Calculated properties

Cd3SSe2 in P3m1, #156; Stillinger-Weber (force field); volume: 26.7 Å³/atom
HfW2S5Te in Cm, #8; r2SCAN+D3(BJ); volume: 20.9 Å³/atom
ordered Mg0.25Cd0.75Te in Pm-3m, #221; r2SCAN; volume: 27.8 Å³/atom
ordered Mo0.5W0.5Si2 in P4/nmm, #129, +2% (001) biaxial strain; r2SCAN; volume: 13.9 Å³/atom
SnTl4Se8 in R3m, #160, -2.25% axial strain in the [0001] direction; PBEsol; volume: 28.5 Å³/atom
Ir2Si3 in P-4c2, #116; PBEsol; volume: 14.3 Å³/atom
Hf6TaZr in Amm2, #38; optB86b-vdW; volume: 21.5 Å³/atom
ordered CoSi0.5Ge0.5 in Cm, #8, +1.6% axial strain in the [001] direction; PBEsol; volume: 12.2 Å³/atom
BaCrS2 in P4/nmm; PBEsol; volume: 23.0 Å³/atom
Sn2GeSe3 in C2/c, #15; r2SCAN; volume: 25.7 Å³/atom
Cd2Pd5Mg in I4/mmm, #139; PBEsol; volume: 15.7 Å³/atom
La6In2GaGe in F222; r2SCAN; volume: 30.2 Å³/atom